- stannite-type Cu2CdSnTe4(001)/cubic magnesium selenide (100): r2SCAN+rVV10 with HSE06 band edges valence-band edge of Cu2CdSnTe4 above that of MgSe 1.10 eV, conduction-band edge of Cu2CdSnTe4 above that of MgSe -0.922 eV
- trigonal neodymium oxyselenide (01-11)/cubic indium antimonide (110): r2SCAN+rVV10 with HSE06 band edges (remark: 4f levels left out) valence-band edge of Nd2O2Se above that of InSb -1.54 eV, conduction-band edge of Nd2O2Se above that of InSb 1.35 eV
- cubic lead selenide (110)/orthorhombic scandium aluminate (001): r2SCAN+rVV10 with HSE06 band edges valence-band edge of PbSe above that of ScAlO3 2.77 eV, conduction-band edge of PbSe above that of ScAlO3 -3.46 eV
- Fm-3m Rb2PtCl6(111) on Fd-3m Si(111): r2SCAN+rVV10 with HSE06 band edges valence-band edge of Rb2PtCl6 above that of Si -1.35 eV, conduction-band edge of Rb2PtCl6 above that of Si 0.552 eV
- cubic germanium(110)/orthorhombic strontium stannate (001), coincidence cell 2: r2SCAN+rVV10 with HSE06 band edges valence-band edge of Ge above that of SrSnO3 2.96 eV, conduction-band edge of Ge above that of SrSnO3 0.0608 eV
- cubic lead telluride (100)/cubic rubidium hexachlorostannate (100): r2SCAN+rVV10 with HSE06 band edges valence-band edge of PbTe above that of Rb2SnCl6 2.34 eV, conduction-band edge of PbTe above that of Rb2SnCl6 -1.05 eV
- cubic gallium arsenide (110)/trigonal selenium(10-10): r2SCAN+rVV10 with HSE06 band edges valence-band edge of GaAs above that of Se 0.374 eV, conduction-band edge of GaAs above that of Se 0.105 eV
- P4/nmm SrHCl(101) on Fd-3m Ge(100), fit 2: r2SCAN+rVV10 with HSE06 band edges valence-band edge of SrHCl above that of Ge -3.63 eV, conduction-band edge of SrHCl above that of Ge 0.736 eV
- orthorhombic InGaN2(100) [wurtzite (11-20)]/tetragonal zinc tin phosphide (100), coincidence cell 2: r2SCAN+rVV10 with HSE06 band edges valence-band edge of InGaN2 above that of ZnSnP2 -0.993 eV, conduction-band edge of InGaN2 above that of ZnSnP2 -1.12 eV
- cubic praseodymium nitride (100)/trigonal Mg4Ta2O9(0001): r2SCAN+rVV10 with HSE06 band edges (remark: 4f levels left out) valence-band edge of PrN above that of Mg4Ta2O9 4.09 eV, conduction-band edge of PrN above that of Mg4Ta2O9 -1.38 eV
- cubic strontium fluoride (111)/cubic barium stannate (100), coincidence cell 3: r2SCAN+rVV10 with HSE06 band edges valence-band edge of SrF2 above that of BaSnO3 -2.91 eV, conduction-band edge of SrF2 above that of BaSnO3 3.58 eV
- trigonal beryllium fluoride (01-11)/cubic rubidium hydride (100), coincidence cell 2: r2SCAN+rVV10 with HSE06 band edges valence-band edge of BeF2 above that of RbH -6.21 eV, conduction-band edge of BeF2 above that of RbH 0.951 eV
- tetragonal CsAgO(110)/tetragonal tin dioxide (100): r2SCAN+rVV10 with HSE06 band edges valence-band edge of CsAgO above that of SnO2 2.54 eV, conduction-band edge of CsAgO above that of SnO2 2.42 eV
- orthorhombic magnesium silicon nitride (120)/orthorhombic bismuth tantalate (100), coincidence cell 2: r2SCAN+rVV10 with HSE06 band edges valence-band edge of MgSiN2 above that of BiTaO4 1.30 eV, conduction-band edge of MgSiN2 above that of BiTaO4 2.67 eV
- cubic strontium zirconate (100)/hexagonal molybdenum ditelluride (0001): r2SCAN+rVV10 with HSE06 band edges valence-band edge of SrZrO3 above that of MoTe2 -1.07 eV, conduction-band edge of SrZrO3 above that of MoTe2 2.57 eV
- tetragonal lead titanate (210)/tetragonal strontium hydride bromide (001): r2SCAN+rVV10 with HSE06 band edges valence-band edge of PbTiO3 above that of SrHBr 0.802 eV, conduction-band edge of PbTiO3 above that of SrHBr -1.12 eV
- Pnma YCrO3(100) on R-3c InF3(10-14): r2SCAN+rVV10 with HSE06 band edges valence-band edge of YCrO3 above that of InF3 4.29 eV, conduction-band edge of YCrO3 above that of InF3 2.29 eV
- α-CaF2(111)/cubic silicon(111), coincidence cell 3: r2SCAN+rVV10 with HSE06 band edges valence-band edge of CaF2 above that of Si -5.86 eV, conduction-band edge of CaF2 above that of Si 2.52 eV [experimental value: the interface of CaF2 with Si: conduction band offset 2.8 eV (in size, (111) face, average value, photoemission)]
- orthorhombic calcium chloride (100)/anti-K2NiF4-type Ca4Bi2O(001): r2SCAN+rVV10 with HSE06 band edges valence-band edge of CaCl2 above that of Ca4Bi2O -4.30 eV, conduction-band edge of CaCl2 above that of Ca4Bi2O 1.82 eV
- inverse perovskite potassium auride oxide (110)/α-CaF2(110): r2SCAN+rVV10 with HSE06 band edges valence-band edge of K3AuO above that of CaF2 4.18 eV, conduction-band edge of K3AuO above that of CaF2 -3.91 eV
- cubic magnesium stannide (111)/orthorhombic PbBi2S4(001): r2SCAN+rVV10 with HSE06 band edges valence-band edge of Mg2Sn above that of PbBi2S4 1.87 eV, conduction-band edge of Mg2Sn above that of PbBi2S4 0.624 eV
- trigonal Ag2BaS2(0001)/hexagonal tungsten diselenide (0001): r2SCAN+rVV10 with HSE06 band edges valence-band edge of Ag2BaS2 above that of WSe2 -0.0908 eV, conduction-band edge of Ag2BaS2 above that of WSe2 0.480 eV
- Fm-3m Li2Te(111) on Fd-3m Ge(110), fit 2: r2SCAN+rVV10 with HSE06 band edges valence-band edge of Li2Te above that of Ge -1.02 eV, conduction-band edge of Li2Te above that of Ge 1.23 eV
- NaCl-type thulium nitride (100)/cubic strontium titanate (100): r2SCAN+rVV10 with HSE06 band edges (remark: 4f levels left out) valence-band edge of TmN above that of SrTiO3 1.45 eV, conduction-band edge of TmN above that of SrTiO3 -0.947 eV